DFT results

Cu2 S1 Se3 Si1 Zn1 (P1), bands: hse06, direction: fastest, kelvin: 300, field: 20, length: 50, mass: 0.18, screening: 0.038 by ensemble Monte Carlo (on r2SCAN's valleys corrected by HSE06, with an input set by hand) (remark: with an input chosen by hand) => mean electron velocity over the first 50 nm of travel (E = 20 kV/cm) 0.80 10⁷ cm/s, longitudinal electron mobility (∥ E, Monte Carlo) 640 cm²/(V s)
YAgTe2 (P-421m) by ensemble Monte Carlo (on r2SCAN's valleys corrected by HSE06) => mean electron velocity over the first 50 nm of travel (E = 20 kV/cm) 0.15 10⁷ cm/s, electron drift velocity at 20 kV/cm 0.164 10⁷ cm/s